Compound & Case & Functional & Remark & Result \\
\hline
clean copper (111) surface & ordered monolayer of C6H6O (R-OH → RO* + ½ H2, R = phenyl), molecules packed at 5.21 per nm², 2 to a cell & r2SCAN+rVV10 on rev-vdW-DF2 geometries & this kind of calculation missed its lab check; such changes were mostly too negative & overlayer-induced change in work function ΔW -0.97 eV \\
clean gold (111) surface & ordered monolayer of the thiol C2H6S (R-SH → RS* + ½ H2, R = ethyl), molecules packed at 5.49 per nm², 2 to a cell & r2SCAN+rVV10 on rev-vdW-DF2 geometries & this kind of calculation missed its lab check; without the metal adatoms that real thiolates bind; such changes were mostly too negative; without the herringbone reconstruction & overlayer-induced change in work function ΔW -1.42 eV \\
α-quartz SiO2(0001) with 9.7 geminal silanols per nm² & ordered monolayer of the aminosilane C8H21NSi (O-H* + R-SiMe2(NMe2) → O-SiMe2R* + HNMe2, R = butyl), 3.25 molecules per nm², 2 per cell & optB88-vdW on rev-vdW-DF2 geometries & this kind of calculation missed its lab check; such changes were mostly too negative & coating-induced vacuum level shift without band bending -1.19 eV \\
bare (001) surface of the monoclinic polymorph of HfO2 & ordered monolayer of the thiol C12H23F3S (R-SH → RS* + H*, R = 12,12,12-trifluorododecyl, H* on a surface anion), molecules packed at 2.53 per nm², 2 to a cell & optB88-vdW on rev-vdW-DF2 geometries & this kind of calculation missed its lab check; such changes were mostly too negative; includes a rearrangement of the surface & coating-induced vacuum level shift without band bending -0.29 eV \\
clean ruthenium (0001) surface & ordered monolayer of the alkyne C14H26 (R-C≡CH → RCC* + ½ H2, R = dodecyl), molecules packed at 4.54 per nm², 2 to a cell & optB88-vdW on rev-vdW-DF2 geometries & this kind of calculation missed its lab check; such changes were mostly too negative; noisy by about 0.05 eV & overlayer-induced change in work function ΔW -1.38 eV \\
adsorbate-free anatase TiO2(101) & ordered monolayer of the phosphonic acid C2H7O3P (R-PO(OH)2 → RPO3H* + H*, R = ethyl, H* on a surface anion), molecules packed at 2.58 per nm², 1 to a cell & r2SCAN+rVV10 on rev-vdW-DF2 geometries & this kind of calculation missed its lab check; such changes were mostly too negative & coating-induced vacuum level shift without band bending -1.59 eV \\
clean alpha-Al2O3 (0001) & ordered monolayer of the carboxylic acid C12H22O2 (R-COOH → RCOO* + H*, R = undec-10-enyl, H* on a surface anion), molecules packed at 3.41 per nm², 2 to a cell & BEEF-vdW on rev-vdW-DF2 geometries & this kind of calculation missed its lab check; such changes were mostly too negative & coating-induced vacuum level shift without band bending -0.50 eV \\
clean silver (111) surface & ordered monolayer of the phosphonic acid C18H39O3P (R-PO(OH)2 → RPO3H* + ½ H2, R = octadecyl), molecules packed at 4.63 per nm², 1 to a cell & optB88-vdW on rev-vdW-DF2 geometries & this kind of calculation missed its lab check; such changes were mostly too negative; noisy by about 0.05 eV & overlayer-induced change in work function ΔW -0.76 eV \\
bare Mo(110) & ordered monolayer of the carboxylic acid C9H18O2 (R-COOH → RCOO* + ½ H2, R = octyl), 4.77 molecules per nm², 1 per cell & rev-vdW-DF2 & this kind of calculation missed its lab check; such changes were mostly too negative; a carboxylate has bent over, and binds through its carbon too & overlayer-induced change in work function ΔW -0.91 eV \\
H–Ge(100)-2×1 (two H per dimer, one on each Ge) & ordered monolayer of the alkene C4H8 (Ge-H* + R-CH=CH2 → Ge-CH2CH2R*, R = ethyl), molecules packed at 3.13 per nm², 1 to a cell & rev-vdW-DF2 & this kind of calculation missed its lab check; such changes were mostly too negative & coating-induced vacuum level shift without band bending -0.65 eV \\
bare W(110) & ordered monolayer of the phosphonic acid C12H11O3P (R-PO(OH)2 → RPO3H* + ½ H2, R = biphenyl-4-yl), 3.54 molecules per nm², 1 per cell & BEEF-vdW on rev-vdW-DF2 geometries & this kind of calculation missed its lab check; such changes were mostly too negative & overlayer-induced change in work function ΔW -2.10 eV \\
pristine TiN(100) & ordered monolayer of the phosphonic acid C12H11O3P (R-PO(OH)2 → RPO3H* + ½ H2, R = biphenyl-4-yl), molecules packed at 4.48 per nm², 2 to a cell & optB88-vdW on rev-vdW-DF2 geometries & this kind of calculation missed its lab check; such changes were mostly too negative; noisy by about 0.05 eV & overlayer-induced change in work function ΔW 0.03 eV \\